First-principles data

With PET-OMat-S (machine-learned potential), we obtain for a neutral zirconium monovacancy (VZr) in ZrTi3C3N (R3m, #160) (32-atom cell, μ_i = μ_i(pure element)) a formation enthalpy of 6.13 eV. Calculations on a neutral molybdenum monovacancy (VMo) (site 2 of 2) in WMoS3Se (Imm2, #44) (24-atom cell, μ_i = μ_i(pure element)) with PBEsol (remark: doubtful: it includes the strain energy of another functional's geometry) yield a formation enthalpy of 7.08 eV. With PBEsol, we obtain for a neutral Ni vacancy in TiNiGe (P4/nmm) (24-atom cell, from the pure elements) a formation enthalpy of 1.57 eV. Calculations on a neutral Mo-on-Se antisite in NbMoSeTe3 (P3m1) (24-atom cell, from the pure elements) with r2SCAN+rVV10 (remark: doubtful) yield a formation enthalpy of 4.71 eV.